Crystal & Space group & Theory & Remark & Mixing energy relative to Au$_{3}$Cu and Hg$_{3}$Cu in the Pm$\bar{3}$m structure [meV atom⁻¹] \\
\hline
HgAu5Cu2 & I4/mmm & HSE06 & doubtful: the cell and its end members may not have kept one structure & -20.28 \\
Hg-Au-Cu compound Hg$_{2}$AuCu & No. 123 & r²SCAN+SOC & doubtful: the cell and its end members may not have kept one structure & -6.128 \\